Computed values

Crystal & Space group & Method & Result \\
\hline
MoNi3Al2 & P4/mmm & DFT (PBEsol) & lattice constant a 2.726 Å; lattice constant c 9.705 Å; density 7.507 g/cm³; mean distance to the nearest neighbour 2.490 Å; mean distance from Ni to its 13 nearest neighbours 2.625 Å \\
SnCd$_3$S$_2$Se$_2$ & Cmmm, orthorhombic & rev-vdW-DF2 & bulk modulus 63 GPa \\